Calculated properties

Q: What does PET-OMat-S (machine-learned potential) give for NbMoSi4 in Cmmm, orthorhombic (using the CoMoSi4 cell parameters)?
A: The bulk modulus is 258 GPa.